Simulation summary

When Cd₄Ag (#87) is calculated with MS-PBEl, the E_f is 0.0 eV atom⁻¹.
We ran LDA on NiPtSi (#129) and found that its R(589 nm) is 51.89 %, its index of refraction at 589 nm is 3.071, its extinction coefficient at 589 nm is 2.993, its index of refraction at 193 nm is 1.871 and its extinction coefficient at 193 nm is 1.960.